First-principles data

According to PBEsol, the band of the antisymmetric Mg-F stretch of F bonded to three Mg (mixed with the Mg-F stretch of F bonded to three Mg; motion of the slab's own bonds; 15 modes per cell) on fluorinated MgO(111), with 13.1 bridging F per nm² (0.9 nm² cell) (remark: not checked against measurements) has an infrared intensity per cell for polarization perpendicular to the surface of 0.0 km/mol.